Computed values

formula	system	theory	remark	lower limit of log10 r_uptake(Ru(0001)) − log10 r_uptake(ZrO₂) at 250 °C	lower limit of log10 r_uptake(Ru(0001)) − log10 r_uptake(ZrO₂) at 350 °C	upper limit of log10 of the uptake rate on Ru(0001) over that on ZrO₂ at 250 °C	upper limit of log10 of the uptake rate on Ru(0001) over that on ZrO₂ at 350 °C
bare Ru(0001) vs. hydroxylated monoclinic ZrO₂(1̄11) (4.5 bridging OH nm⁻²)	initial uptake of bis(acetylacetonato)dicarbonylruthenium with no inhibitor, at 10 Pa precursor	transition-state theory on optB88-vdW//r²SCAN+rVV10 (no better than guessing on published processes)	r2SCAN+rVV10 missed its lab check on sticking probabilities; first steps on ideal surfaces, not a film's selectivity; the limits are for a further step that takes 1 s or no time; this approach missed its lab check on selectivity; uptake on Ru(0001) may be too high; uptake on ZrO2 may be too high	0.0	2.3	1.9	4.9